Simulation summary

Crystal	Space group	Method	Result
Ta1 Ti2 W5	I4/mmm	DFT-HSE06	calculated VBM–CBM gap 0.0 eV
Cs1 La1 S2	R3m	DFT-PBEsol	static dielectric constant ε_0 13
Tl2In3Cl2Br3	Cm	DFT-r2SCAN	average distance from Tl to its 6 nearest neighbors 3.296 Å; average distance from In to its 6 nearest neighbors 3.263 Å
Cd1 Mg2 O4 Zn1	I-42m	r2SCAN+D3(BJ)	V/N 13 Å3/atom